* Mg₃Ti₉O₂₀ (Cm, No. 8): GGA-PBEsol calculated band gap 0.0 eV
* Cs₁₆Ag₇Nd₈VBr₄₈ (I4/mmm, No. 139): HSEsol (remark: 4f levels left out) calculated band gap 1.0 eV
* C₄N₆ (Cmce, No. 64): HSE calculated band gap 3.0 eV
* Ag₂HgSiTeSe₃ (Cm, No. 8): r2SCAN+rVV10 calculated band gap 0.3 eV